r²SCAN predicts that a (210)-oriented cubic Ga8BiAs6N surface in F-43m has a surface energy γ of 0.60 J/m². r2SCAN+rVV10 gives a (0001)-oriented rhombohedral HgInSbTe surface in R3m a surface energy γ of 0.16 J/m². r²SCAN predicts that the (210) surface of V3WFe8Ga4 in Pm-3m has a surface energy γ of 2.43 J/m². r²SCAN predicts that a (100)-oriented cubic YNi2 surface in Fd-3m (treated as non-magnetic) has a surface energy γ of 1.57 J/m². r²SCAN predicts that the (230) surface of BeAl2SiN4 in Pmn21 has a surface energy γ of 2.33 J/m². r²SCAN predicts that a (001)-oriented triclinic Si3B22C4 surface in P1 (remark: may be polar) has a surface energy γ of 2.71 J/m². GGA-PBEsol predicts that the (110) surface of CuAl in P213 has a surface energy γ of 1.28 J/m². r²SCAN predicts that a (110)-oriented orthorhombic Li4HfF8 surface in Pnma has a surface energy γ of 0.55 J/m². r²SCAN gives the (101) surface of Ti5TaC5 in C2/m a surface energy γ of 1.92 J/m². r2SCAN+rVV10 predicts that a (01-15)-oriented rhombohedral CaAc2AgAs3 surface in R3m has a surface energy γ of 0.73 J/m². r²SCAN gives the (110) surface of Ta6BiSb in Pm-3 a surface energy γ of 1.62 J/m². r2SCAN+rVV10 predicts that the (20-1) surface of Co2PdTa4Se12 in C2/m (no spin) has a surface energy γ of 0.18 J/m².